Computed values

When triclinic Cu$_3$Ge$_4$Na$_2$O$_{12}$ [P$\bar{1}$, triclinic] is calculated with r2SCAN and HSE06, the optical dielectric constant is 3.24, the ε$_{ionic}$ is 5.64, the RI is 1.80, the birefringence is 0.143, the normal-incidence reflectance below the band gap is 0.082 and the electronic polarisability is 26.3 Å³ per formula unit. When tetragonal BiMnNa [P4/nmm, tetragonal] is calculated with r2SCAN+rVV10 and HSE06, the optical dielectric constant is 10.1, the ε$_{ionic}$ is 3.64, the RI is 3.19, the birefringence is 0.411, the normal-incidence reflectance below the band gap is 0.273 and the electronic polarisability is 13.9 Å³ per formula unit. When tetragonal BMo [I4$_1$/amd, tetragonal] is calculated with r²SCAN, the distance between nearest boron atoms is 1.87 Å and the Mo–B nearest-neighbor distance is 2.31 Å. We ran r²SCAN on cubic Be$_3$O$_{12}$SSi$_3$Zn$_4$ [P$\bar{4}$3n, cubic] and found that its single-crystal elastic constant C11 is 203 GPa, its single-crystal elastic constant C12 is 103 GPa and its single-crystal elastic constant C44 is 66.5 GPa. We ran r²SCAN on tetragonal Co$_2$GaSbV$_2$ [I$\bar{4}$2d, tetragonal] and found that its rms thermal displacement of V atoms parallel to c at 298 K is 0.064 Å, its V RMS displacement ⊥ c at 298 K is 0.065 Å, its rms thermal displacement of Co atoms parallel to c at 298 K is 0.063 Å, its Co RMS displacement ⊥ c at 298 K is 0.063 Å, its rms thermal displacement of Ga atoms parallel to c at 298 K is 0.066 Å and its Ga RMS displacement ⊥ c at 298 K is 0.070 Å. We ran r²SCAN on tetragonal Co$_2$Ga$_3$Mn [P4/mmm, tetragonal] and found that its pressure derivative of the highest mode frequency is 3.2 cm-1/GPa, its Grüneisen constant of the highest-frequency vibration is 1.66, its minimum mode Grüneisen parameter for frequencies at or above 50 cm-1 is 1.52 and its modulus of volume elasticity is 128 GPa. We ran r²SCAN on cubic GeHf$_3$O$_8$ [P$\bar{4}$3m, cubic] and found that its specific heat (300 K) is 0.302 J/g·K. When positive charge carriers (holes) in rhombohedral Cu$_3$NbSeTe$_3$ [R3m, rhombohedral] is calculated with HSE06+SOC, the highest power factor normalised by the relaxation time at 300 K with a Seebeck coefficient of magnitude no less than 100 microvolts per K is 2.5 ×10¹⁰ W/(m K² s) and the highest power factor normalised by the relaxation time at 600 K with a Seebeck coefficient of magnitude no less than 100 microvolts per K is 9.3 ×10¹⁰ W/(m K² s). When holes in ZnIn4P4S [R3m] is calculated with r2SCAN+SOC (remark: The undoped crystal's own electrons and holes change the coefficient by 10 μV/K or more up to 10¹⁸ per cm³ at 900 K, and the second set's often at heavier doping and lower temperature too. Those values hang on the gap, and on giving electrons and holes the same relaxation time. r2SCAN usually makes a gap too narrow. HSE06 gives these bands a gap of 1.36 eV), the peak relaxation-time-normalized power factor at 300 K is 5.7 ×10¹⁰ W/(m K² s), the peak relaxation-time-normalized power factor at 600 K is 13 ×10¹⁰ W/(m K² s) and the peak relaxation-time-normalized power factor at 900 K is 20 ×10¹⁰ W/(m K² s). When cubic O$_8$Sr$_6$U [Fm$\bar{3}$m, cubic] is calculated with r2SCAN+U, the root-mean-square displacement of Sr along one axis at 0 K is 0.040 Å, the root-mean-square displacement of U along one axis at 0 K is 0.026 Å and the root-mean-square displacement of O along one axis at 0 K is 0.061 Å. When NiTi3V2(PO4)6 [R3] (at 600 K) is calculated with r2SCAN+U, the frequency ω at which the normalized cumulative κ$_L$ reaches 50% is 57 cm-1 and the frequency ω at which the normalized cumulative κ$_L$ reaches 90% is 180 cm-1. When monoclinic Mn$_3$O$_8$Sr$_2$ [C2/m, monoclinic] (at T = 300 K) is calculated with r2SCAN+U, the median phonon MFP for thermal transport is 68 nm, the median group velocity of heat-carrying phonons is 3.4 km/s and the median relaxation time of heat-carrying phonons is 16 ps.